BaIrNiCu (space group R3m), -0.8% biaxial strain in the (0001) plane / DFT-PBEsol (remark: without LO-TO splitting) / top optical phonon: 252 cm⁻¹
Co2AgAl (space group P3m1), +2% uniaxial strain along [1-100] / EAM (force field) (remark: without LO-TO splitting) / top optical phonon: 295 cm⁻¹
ordered Hf$_{0.25}$Ti$_{0.75}$C (space group Cmmm, orthorhombic) / PET-OMat-S (machine-learned potential) (remark: without LO-TO splitting) / top optical phonon: 725 cm⁻¹
Tl$_{2}$GeS (space group I-42d, tetragonal) / PET-MAD-S 1.6 (machine-learned potential) (remark: without LO-TO splitting) / top optical phonon: 209 cm⁻¹